Calculated properties

At the rev-vdW-DF2 level, the reaction BH3* + I* → BH2* + HI* on Mo(110) precovered with 6.2 I per nm² (1.12 nm² cell) (remark: the barrier may be too high, as the path starts above the reactants' lowest state) shows a B–H distance in the transition state, breaking bond of 1.62 Å, a H-I bond length in the transition state (forming bond) of 1.91 Å, a magnitude of the imaginary vibrational wavenumber at the saddle point, slab kept rigid of 681 cm-1, a net adsorbate charge at the transition state from Bader analysis of -0.94 e and a zero-point energy correction to the forward activation energy of -0.18 eV.